chalcopyrite In₀.₅Ga₀.₅As was studied in HSE06, where its computed direct band gap equals 0.86 eV. As measured, In0.5Ga0.5As (alloy, F-43m) has a band gap of 0.72 eV (polycrystal, 300 K, direct, n = 5e16 to 2.5e18 cm-3, photoconductivity).

Within HSE06, SrCaPbSe3 (space group I4mm) is found to have a computed direct band gap of 1.71 eV.